Simulation summary

With r2SCANh, we obtain for Sc2TiVO6 in R3 (remark: not the ground state) a net magnetization of 0.30 μ_B/atom.
With PBEsol, we obtain for Ti4Mn3Pd in P4/mmm (-0.8% uniaxial strain along [110]) a net magnetization of 0.05 μ_B/atom.
With BEEF-vdW, we obtain for MgTa3Fe8 in R3m a net magnetization of 1.07 μ_B/atom.
Calculations on SrRuTeO6 in P-31c with N12 yield a net magnetization of 0.22 μ_B/atom.
With MVS, we obtain for Cr2MoCu12 in I4/m a net magnetization of 0.52 μ_B/atom.
Calculations on CsRbCdNiF6 in F-43m (magnetic moments reversed on every other (001) plane) with MS0 yield a net magnetization of 0.00 μ_B/atom.
Calculations on Ca2CoCuN2 in Pmmm with r²SCAN yield a net magnetization of 0.00 μ_B/atom.
With MS0, we obtain for Cs2NaVI6 in P-3m1 (+3% shear strain between [1-100] and [0001]) a net magnetization of 0.20 μ_B/atom.
With PBEsol, we obtain for Fe7InCN in F-43m a net magnetization of 1.02 μ_B/atom.
Calculations on rutile VO2 (strained +3% in shear between [001] and [100]) with r2SCAN+D3(BJ) yield a net magnetization of 0.33 μ_B/atom.
With mTASK, we obtain for LaCoZn3 in Pm-3m (at a pressure of 10 GPa) a net magnetization of 0.25 μ_B/atom.
With PBEsol, we obtain for ordered Cd2Mn3Te0.5S1.5Se3 in Pm a net magnetization of 1.49 μ_B/atom.
With r²SCAN, we obtain for Zr4Ir2Co in R-3m ((0001) biaxial strain, ε = -1%) a net magnetization of 0.18 μ_B/atom.
Calculations on Co10CuPd in Cm with LDA yield a net magnetization of 1.32 μ_B/atom.
Calculations on ZnMnO2F2 in Cmmm with optB88-vdW+U yield a net magnetization of 0.50 μ_B/atom.
Calculations on Sc2MnCuC in P4/mmm with SOGGA (remark: not the ground state) yield a net magnetization of 0.28 μ_B/atom.
Calculations on Cs2CoF5 in P4/mmm with PBEsol yield a net magnetization of 0.00 μ_B/atom.
With r2SCAN+rVV10, we obtain for CoCu4In in F-43m (remark: doubtful: the cells may be in different spin or electronic states, so their differences needn't come from the stated change) a net magnetization of 0.29 μ_B/atom.
With vdW-DF-cx+SOC, we obtain for CoNi2In3 in P-3m1 a net magnetization of 0.12 μ_B/atom.
Calculations on VMnIrRh in Pmmm (+3% biaxial strain in the (001) plane) with LDA yield a net magnetization of 0.32 μ_B/atom.
With MS1, we obtain for RbPrSe2 in R-3m ((10-10) biaxial strain, ε = +2.4%) a net magnetization of 0.50 μ_B/atom.
Calculations on GdZrSb in I4/mmm (at a pressure of 4 GPa) with PBEsol+SOC yield a net magnetization of 2.47 μ_B/atom.
With OFR2, we obtain for AuAgCo2In2 in P3m1 a net magnetization of 0.44 μ_B/atom.
Calculations on TiCr2Ga5 in I4/mmm with PBEsol (remark: not the ground state) yield a net magnetization of 0.40 μ_B/atom.
Calculations on CsTiSe2 in C2/c ((100) biaxial strain, ε = -3%) with B3LYP yield a net magnetization of 0.25 μ_B/atom.
With HSE06, we obtain for Ta2CoAl4 in Cm a net magnetization of 0.26 μ_B/atom.
Calculations on Mo3VS8 in P-6m2 with MS-B86bl yield a net magnetization of 0.08 μ_B/atom.
With r2SCAN+rVV10, we obtain for VSnS2Se2 in Pm (+4.5% biaxial strain in the (100) plane, other dimensions held) a net magnetization of 0.13 μ_B/atom.
Calculations on VCo in P4/nmm with r²SCAN yield a net magnetization of 0.57 μ_B/atom.
Calculations on VSn3S7Se in P3m1 ((0001) biaxial strain, ε = -3%) with rVV10 yield a net magnetization of 0.09 μ_B/atom.
With r2SCAN+SOC, we obtain for ScMnRuGe2 in I-4m2 a net magnetization of 0.58 μ_B/atom.
With mBEEF, we obtain for La4TiAsTe2 in P2/m a net magnetization of 0.77 μ_B/atom.